DFT results

With PBEsol+DMFT, we obtain for Nb$_{4}$C$_{5}$ (I4/m) a maximum dynamically screened moment of a d shell in the paramagnetic state of 0.071 Bohr magnetons, a maximum short-time (τ = 0) d-shell moment of 1.634 Bohr magnetons and a quasiparticle mass renormalization of 1.027.